Computed values

formula	symmetry	functional	energy separation ΔE to the next valence band [eV]
Fr2AuOH	P21/m	r²SCAN+rVV10	0.00
DyCd2SbO6	R3	r2SCAN meta-GGA	0.00
C3H8N4O2S	P21/c	r²SCAN+rVV10	0.02
RbLiMgPo2	I-4m2	r²SCAN+rVV10	0.11
Rb2BeBr4	P21/m	r²SCAN+rVV10	0.01
C15H8FNO2	P-1	r²SCAN+rVV10	0.11
Zr6SnO2F22	P63mc	r2SCAN meta-GGA	0.00
K5NaBr6	C2/m	r²SCAN+rVV10	0.00
Fr2RbAlCl6	Fm-3m	r²SCAN+rVV10	0.00
Rb3Pm3ZrS8	R-3m	r²SCAN+rVV10	0.00
K2Na2Nd4Nb2O13	C2/c	r2SCAN meta-GGA	0.00
Dy3CuSiS7	P63	r2SCAN meta-GGA	0.00